Simulation summary

Task: estimate the r2SCAN result for RhRu2ScC (space group #123).
Answer: bulk modulus 248 GPa

Q: What does r2SCAN+rVV10 give for AgK3Te4 (space group #71)?
A: The field gradient Vzz (Ag) is 10.3 ×10²¹ V/m², the field gradient's asymmetry (Ag) is 0.25, the field gradient Vzz (Te) is 61.0 ×10²¹ V/m² and the field gradient's asymmetry (Te) is 0.72.

Q: What does r2SCAN give for Pd7Ge2Sb (space group #139)?
A: The states at Fermi level with spin-orbit coupling is 0.37 per eV per atom.

Task: estimate the r2SCAN+U shifted to the HSE06 gap result for CoTl2F4 (space group #12).
Answer: refractive index at long wavelengths 1.88, electronic permittivity 3.52, refractive index at 589 nm 1.92, birefringence at long wavelengths 0.044, birefringence at 589 nm 0.052 and Abbe number 26